Calculated properties

MoNbS4, 2D sheet
functional: HSEsol
calculated band gap: 0.0 eV

Hf2Sn3S2Se8 (space group P3m1), +4.5% biaxial strain in the (0001) plane, other dimensions held
functional: HSE06+D3
calculated band gap: 1.4 eV

MoZn4Cd2 (space group I4/mmm)
functional: DFT (r2SCAN)
calculated band gap: 0.0 eV

ordered Ga0.25Sc0.25Al0.5N (space group I-4m2, no. 119)
functional: TPSS
calculated band gap: 1.4 eV

ClInTe (space group C2/m, no. 12)
functional: hybrid DFT (HSE06)
remark: doubtful: the cells may differ in a second way, such as a distortion that only some of them made, so their differences needn't come from the stated change
calculated band gap: 2.1 eV

Si4TaW2Zr (space group C2/m, no. 12)
functional: hybrid DFT (HSE06)
calculated band gap: 0.0 eV

INSr2 (space group R-3m, no. 166)
functional: hybrid DFT (HSE06)
calculated band gap: 2.8 eV

AlO6TaTi (space group P42nm, no. 102)
functional: DD-r2SCANH
calculated band gap: 4.0 eV